Computed values

one F atom on free-standing graphene with a divacancy rebuilt as three pentagons and three heptagons by rev-vdW-DF2 on r2SCAN+rVV10 geometries (remark: r2SCAN+rVV10 missed the one such barrier measured; bonds of the sheet break open; the atom probably desorbs more easily than it passes; partly strain, at r2SCAN+rVV10's lattice constant) → penetration barrier through the sheet from the landing site 4.48 eV